Calculations on tetrakis(ethylmethylamido)hafnium adsorbed on a full inhibitor layer of butanethiol (bound by BuSH → C4H9* + S* + ½ H2; 2.7 per nm²), less one molecule per cell, on bare tungsten(110) (1.48 nm² cell) with transition-state theory on rev-vdW-DF2//r²SCAN+rVV10 (remark: not checked against measurements; with estimated vibrations) yield a Arrhenius activation energy of molecular desorption (250 °C) of 0.94 eV, a log10 of the rate constant of molecular desorption in s⁻¹ (150 °C) of 9.2, a log10 of the rate constant of molecular desorption in s⁻¹ (250 °C) of 11.4 and a log10 of the rate constant of molecular desorption in s⁻¹ (350 °C) of 12.8.
With transition-state theory on rev-vdW-DF2//r²SCAN+rVV10, we obtain for H2O adsorbed on a full inhibitor layer of butylphosphonic acid (bound by BuPO3H2 + OH* → PC4H10O3* + H2O; 3.3 per nm²) on amorphous HfO2 with 6.7 OH per nm² (1.19 nm² cell) (remark: r2SCAN+rVV10 missed its lab check on layers' densities and losses; includes a rearrangement of the surface; one patch of a glass that a learned potential made) a Arrhenius activation energy of molecular desorption (250 °C) of 0.65 eV, a log10 of the rate constant of molecular desorption in s⁻¹ (150 °C) of 9.4, a log10 of the rate constant of molecular desorption in s⁻¹ (250 °C) of 10.9, a log10 of the rate constant of molecular desorption in s⁻¹ (350 °C) of 11.9 and a log10 of the rate constant of molecular desorption in s⁻¹ (450 °C) of 12.6.
Calculations on MoCl5 adsorbed on a full inhibitor layer of acetylacetone (enol) (bound by Hacac + OH* → C5H7O2* + H2O; 3.0 per nm²) on hydroxylated monoclinic ZrO2 (-111) surface with a bridging OH density of 4.5 nm⁻² (1.33 nm² cell) with transition-state theory on r²SCAN+rVV10 (remark: not checked against measurements; the adsorbed precursor is ionized, so this holds only at about one per cell; with estimated vibrations) yield a Arrhenius activation energy of molecular desorption (400 °C) of 0.57 eV, a log10 of the prefactor of molecular desorption in s⁻¹ (400 °C) of 16.5, a log10 of the rate constant of molecular desorption in s⁻¹ (250 °C) of 11.1, a log10 of the rate constant of molecular desorption in s⁻¹ (400 °C) of 12.3 and a log10 of the rate constant of molecular desorption in s⁻¹ (550 °C) of 13.1.
Calculations on 1,3-diisopropylimidazol-2-ylidene adsorbed on amorphous SiO2 with a methylated surface, used as a model of SiOCH, having 2.8 Si-CH3 and 1.4 OH per square nanometer (1.45 nm² cell) with transition-state theory on optB88-vdW//r²SCAN+rVV10 (remark: not checked against measurements; one patch of a glass that a learned potential made; the slab may have a lower form) yield a Arrhenius activation energy of molecular desorption (250 °C) of 0.99 eV, a log10 of the rate constant of molecular desorption in s⁻¹ (150 °C) of 6.8, a log10 of the rate constant of molecular desorption in s⁻¹ (250 °C) of 9.0, a log10 of the rate constant of molecular desorption in s⁻¹ (350 °C) of 10.6 and a log10 of the rate constant of molecular desorption in s⁻¹ (450 °C) of 11.6.
With transition-state theory on optB88-vdW//r²SCAN+rVV10, we obtain for tetrakis(dimethylamido)hafnium adsorbed on a full inhibitor layer of acetylacetone (enol) (bound by Hacac → C5H7O2* + ½ H2; 2.5 per nm²) on bare Ru(0001) (1.57 nm² cell) (remark: not checked against measurements; with estimated vibrations) a Arrhenius activation energy of molecular desorption (250 °C) of 1.05 eV, a log10 of the rate constant of molecular desorption in s⁻¹ (150 °C) of 6.5, a log10 of the rate constant of molecular desorption in s⁻¹ (250 °C) of 9.0 and a log10 of the rate constant of molecular desorption in s⁻¹ (350 °C) of 10.6.
With transition-state theory on rev-vdW-DF2//r²SCAN+rVV10, we obtain for isopropoxodimethylaluminium adsorbed on a full inhibitor layer of acetic acid (bound by AcOH → C2H3O2* + ½ H2; 6.7 per nm²), less one molecule per cell, on bare copper(111) (1.48 nm² cell) (remark: not checked against measurements; with estimated vibrations) a Arrhenius activation energy of molecular desorption (250 °C) of 0.97 eV, a log10 of the rate constant of molecular desorption in s⁻¹ (150 °C) of 7.3, a log10 of the rate constant of molecular desorption in s⁻¹ (250 °C) of 9.5 and a log10 of the rate constant of molecular desorption in s⁻¹ (350 °C) of 11.0.
Calculations on HfCl4 adsorbed on a full inhibitor layer of benzenethiol (bound by PhSH + NH2* → C6H5S* + NH3; 3.4 per nm²), less one molecule per cell, on amorphous Si3N4 surface with 4.3 NH2 nm⁻² and 4.3 NH nm⁻² (1.16 nm² cell) with transition-state theory on rev-vdW-DF2//r²SCAN+rVV10 (remark: not checked against measurements; one patch of a glass that a learned potential made; the slab has a lower form; with estimated vibrations) yield a Arrhenius activation energy of molecular desorption (250 °C) of 1.12 eV, a log10 of the rate constant of molecular desorption in s⁻¹ (150 °C) of 5.2, a log10 of the rate constant of molecular desorption in s⁻¹ (250 °C) of 7.8 and a log10 of the rate constant of molecular desorption in s⁻¹ (350 °C) of 9.5.
Calculations on MoCl5 adsorbed on a full inhibitor layer of diethyl disulfide (bound by Et2S2 → 2 C2H5S*; 2.6 per nm²), less one molecule per cell, on bare molybdenum(110) (1.54 nm² cell) with transition-state theory on rev-vdW-DF2//r²SCAN+rVV10 (remark: not checked against measurements; the inhibitors move aside, over an unknown barrier; with estimated vibrations) yield a Arrhenius activation energy of molecular desorption (400 °C) of 6.00 eV, a log10 of the rate constant of molecular desorption in s⁻¹ (250 °C) of -39.8, a log10 of the rate constant of molecular desorption in s⁻¹ (400 °C) of -26.9 and a log10 of the rate constant of molecular desorption in s⁻¹ (550 °C) of -18.7.
With transition-state theory on HSE06-D3(BJ)//r²SCAN+rVV10, we obtain for MoOCl4 adsorbed on a-WO3 surface (4.1 OH nm⁻²) representing the native oxide of tungsten (1.46 nm² cell) (remark: not checked against measurements; one patch of a glass that a learned potential made) a Arrhenius activation energy of molecular desorption (250 °C) of 1.01 eV, a log10 of the rate constant of molecular desorption in s⁻¹ (150 °C) of 5.0, a log10 of the rate constant of molecular desorption in s⁻¹ (250 °C) of 7.3, a log10 of the rate constant of molecular desorption in s⁻¹ (350 °C) of 8.8 and a log10 of the rate constant of molecular desorption in s⁻¹ (450 °C) of 9.9.
Calculations on MoCl5 adsorbed on a full inhibitor layer of acetic acid (bound by AcOH → C2H3O2* + H*; 3.2 per nm²), less one molecule per cell, on clean (001) surface of C54-TiSi2 (1.57 nm² cell) with transition-state theory on r²SCAN+rVV10 (remark: not checked against measurements; the slab has a lower form; with estimated vibrations) yield a Arrhenius activation energy of molecular desorption (400 °C) of 3.92 eV, a log10 of the prefactor of molecular desorption in s⁻¹ (400 °C) of 19.4, a log10 of the rate constant of molecular desorption in s⁻¹ (250 °C) of -18.4, a log10 of the rate constant of molecular desorption in s⁻¹ (400 °C) of -10.0 and a log10 of the rate constant of molecular desorption in s⁻¹ (550 °C) of -4.6.
With transition-state theory on ωB97M-V//r²SCAN+rVV10, we obtain for H2 adsorbed on a full inhibitor layer of butylphosphonic acid (bound by BuPO3H2 + OH* → PC4H10O3* + H2O; 4.7 per nm²) on amorphous Ta2O5 with 4.7 OH per nm² (1.27 nm² cell) (remark: r2SCAN+rVV10 missed its lab check on layers' densities and losses; one patch of a glass that a learned potential made; the reference surface relaxed to a lower form; the slab has a lower form) a Arrhenius activation energy of molecular desorption (250 °C) of 0.09 eV, a log10 of the rate constant of molecular desorption in s⁻¹ (150 °C) of 12.3, a log10 of the rate constant of molecular desorption in s⁻¹ (250 °C) of 12.5, a log10 of the rate constant of molecular desorption in s⁻¹ (350 °C) of 12.7 and a log10 of the rate constant of molecular desorption in s⁻¹ (450 °C) of 12.7.
Calculations on RuO4 adsorbed on TiN(111) terminated by a full O overlayer where the next N plane would sit, with one H per three O (0.93 nm² cell) with transition-state theory on rev-vdW-DF2//r²SCAN+rVV10 (remark: not checked against measurements; includes a rearrangement of the surface) yield a Arrhenius activation energy of molecular desorption (250 °C) of 2.72 eV, a log10 of the rate constant of molecular desorption in s⁻¹ (150 °C) of -16.0, a log10 of the rate constant of molecular desorption in s⁻¹ (250 °C) of -9.8, a log10 of the rate constant of molecular desorption in s⁻¹ (350 °C) of -5.6 and a log10 of the rate constant of molecular desorption in s⁻¹ (450 °C) of -2.6.
With transition-state theory on rev-vdW-DF2//r²SCAN+rVV10, we obtain for tetraisopropoxohafnium adsorbed on AlN(0001) surface terminated by NH2 on three quarters of the top Al and by NH3 on the remaining quarter (1.00 nm² cell) (remark: not checked against measurements; crowded by its periodic images; the polar slab has an unscreened field) a Arrhenius activation energy of molecular desorption (250 °C) of 1.04 eV, a log10 of the rate constant of molecular desorption in s⁻¹ (150 °C) of 8.4, a log10 of the rate constant of molecular desorption in s⁻¹ (250 °C) of 10.8 and a log10 of the rate constant of molecular desorption in s⁻¹ (350 °C) of 12.4.
With transition-state theory on HSE06-D3(BJ)//r²SCAN+rVV10, we obtain for bis(ethylcyclopentadienyl)ruthenium adsorbed on a full inhibitor layer of butanethiol (bound by BuSH + OH* → C4H9S* + H2O; 5.2 per nm²) on OH-terminated amorphous InGaZnO4 (6.9 OH nm⁻²) (1.16 nm² cell) (remark: not checked against measurements; one patch of a glass that a learned potential made; the slab has a lower form; with estimated vibrations) a Arrhenius activation energy of molecular desorption (250 °C) of 0.60 eV, a log10 of the rate constant of molecular desorption in s⁻¹ (150 °C) of 11.1 and a log10 of the rate constant of molecular desorption in s⁻¹ (250 °C) of 12.4.
Calculations on bis(ethylcyclopentadienyl)ruthenium adsorbed on a full inhibitor layer of acetylacetone (enol) (bound by Hacac + OH* → C5H7O2* + H2O; 3.6 per nm²) on OH-terminated amorphous Al2O3 (7.2 OH nm⁻²) (1.11 nm² cell) with transition-state theory on ωB97M-V//r²SCAN+rVV10 (remark: not checked against measurements; crowded by its periodic images; one patch of a glass that a learned potential made; the slab has a lower form; with estimated vibrations) yield a Arrhenius activation energy of molecular desorption (250 °C) of 0.72 eV, a log10 of the rate constant of molecular desorption in s⁻¹ (150 °C) of 9.7, a log10 of the rate constant of molecular desorption in s⁻¹ (250 °C) of 11.3 and a log10 of the rate constant of molecular desorption in s⁻¹ (350 °C) of 12.4.
With transition-state theory on rev-vdW-DF2//r²SCAN+rVV10, we obtain for HfCl4 adsorbed on a full inhibitor layer of butylphosphonic acid (bound by BuPO3H2 + OH* → PC4H10O3* + H2O; 3.4 per nm²) on amorphous MoO3 with 4.1 OH/nm² (model of the native oxide on Mo) (1.46 nm² cell) (remark: not checked against measurements; a structure isn't fully relaxed; one patch of a glass that a learned potential made; with estimated vibrations) a Arrhenius activation energy of molecular desorption (250 °C) of 0.99 eV, a log10 of the rate constant of molecular desorption in s⁻¹ (150 °C) of 6.0, a log10 of the rate constant of molecular desorption in s⁻¹ (250 °C) of 8.3 and a log10 of the rate constant of molecular desorption in s⁻¹ (350 °C) of 9.8.